First-principles data

Crystal  Space group  Theory  Result
BiMnRbSe$_{3}$  P2$_{1}$/m  r²SCAN+rVV10  energy separation to the next valence band of the same spin 0.00 eV
Y2MoRu3  R-3m  DFT-r2SCAN  average Bader charge of Y 1.59 e; average Bader charge of Mo 0.12 e; average Bader charge of Ru -1.10 e
CaMg$_{5}$Sn$_{6}$  C2/m  DFT-r2SCAN  real part of the dielectric function at 633 nm 0.03; absorptive part ε$_{2}$ of the complex permittivity for 633 nm light 24
Cl$_{9}$In$_{3}$Ti$_{2}$  Cmc2$_{1}$  r²SCAN+U+rVV10  E$_{f}$ -1.5 eV/atom